Computed values

MnFe4PdPt2 (Pmmm), on the lattice of MnFe4PdNi2 by r²SCAN → net moment 2.00 μB/atom